According to HSE, interstitial F in amorphous In-Zn oxide (In:Zn = 1:2) (at a site where it rests at charge -1 as a fluoride ion, with F bonded to Zn at 1.88 Å, Zn at 2.26 Å, Zn at 2.30 Å, Fermi level at the conduction band minimum, against ½F2) (remark: a learned potential made the glass; not checked against measurements; one site in one model) has a formation energy (charge -1) of -2.55 eV.

At the optB88-vdW//rev-vdW-DF2 level, CH2C(CH)CH2O adsorbed on the Ru(10-15) surface (remark: the same calculation in rev-vdW-DF2 missed its lab check) shows a formation energy (against CH4(g), H2O(g) and H2(g)) of 2.96 eV.

At the RPBE//rev-vdW-DF2 level, MoO(NH3)(OH) adsorbed on the Mo/N-terminated (001) surface of β-Mo2N (remark: the same calculation in rev-vdW-DF2 missed its lab check) shows a formation energy (against Mo(s), NH3(g), H2O(g) and H2(g)) of -1.80 eV.

According to HISS, interstitial F in amorphous InGaZnO4 (cooling rate of 270 × 10¹² K/s) (at a site where it rests at charge -1 as a fluoride ion, with F bonded to Ga at 2.05 Å, Ga at 2.07 Å, Zn at 2.12 Å, Fermi level at the conduction band minimum, against ½F2) (remark: a learned potential made the glass; not checked against measurements; one site in one model; includes a lasting rearrangement of the glass) has a formation energy (charge -1) of -3.87 eV.

According to RPBE//rev-vdW-DF2, CH2C(CH2)NCCH2 adsorbed on Al-terminated θ-CuAl2(001) (remark: the same calculation in rev-vdW-DF2 missed its lab check; the surface itself rearranges) has a formation energy (against CH4(g), NH3(g) and H2(g)) of 6.34 eV.

At the RPBE//rev-vdW-DF2 level, CH3C(CH)CH2 adsorbed on Si-terminated Mo3Si(110) (remark: the same calculation in rev-vdW-DF2 missed its lab check) shows a formation energy (against CH4(g) and H2(g)) of 4.50 eV.

According to rev-vdW-DF2, CH3C(N)NCH(CH2)CH2 on Al/Co-terminated CoAl(110) (remark: this method missed its lab check) has a formation energy (against CH4(g), NH3(g) and H2(g)) of 4.14 eV.

At the DD-PBE0 level, interstitial fluorine in amorphous indium gallium zinc oxide (In:Ga:Zn = 1:1:4) (at a site where it rests at charge -1 as a fluoride ion, with F bonded to Zn at 2.06 Å, In at 2.16 Å, Zn at 2.48 Å, Fermi level at the conduction band minimum, against ½F2) (remark: a learned potential made the glass; not checked against measurements; one site in one model) shows a formation energy (charge -1) of -3.84 eV.

According to rev-vdW-DF2, NH2* on (CH3)3CN-precovered Mo(110), 1.7 (CH3)3CN nm⁻² (1.75 nm² cell) (remark: this method missed its lab check on clean surfaces) has a formation energy (against NH3(g) and H2(g)) of -1.25 eV.

At the rev-vdW-DF2 level, COOH adsorbed on Mo/Si-terminated tetragonal MoSi2(110) (remark: this method missed its lab check) shows a formation energy (against H2O(g), CH4(g) and H2(g)) of 1.12 eV.

According to rev-vdW-DF2, SiI2CH3 on the Si-terminated PtSi(011) surface (axes b < a < c) (remark: this method missed its lab check) has a formation energy (against CH4(g), SiH4(g), HI(g) and H2(g)) of -2.64 eV.

According to rev-vdW-DF2, cyclo[CCHCH(O)CHCHCH] adsorbed on Ir(211) (remark: this method missed its lab check) has a formation energy (against H2O(g), CH4(g) and H2(g)) of 5.60 eV.